MoHfN2 (P-6m2, hexagonal) / DFT-LDA / DOS near E_F (about ±0.2 eV): 0.647 states/eV per atom
InAgAuPd (F-43m, cubic), -0.75% (111) biaxial strain / DFT-LDA / DOS near E_F (about ±0.2 eV): 0.311 states/eV per atom / Fermi velocity averaged over the Fermi surface: 11.77 10⁵ m/s / ΔE vs. the undeformed cell: 1.750 meV atom⁻¹ / ⟨σ_∥⟩ (tension positive): -2.158 GPa
cubic NbN / r²SCAN+rVV10 / DOS near E_F (about ±0.2 eV): 0.455 states/eV per atom / Fermi velocity averaged over the Fermi surface: 8.641 10⁵ m/s
RuTiBa2O6 (P4/mmm, tetragonal) / DFT (PBEsol) / DOS near E_F (about ±0.2 eV): 0.394 states/eV per atom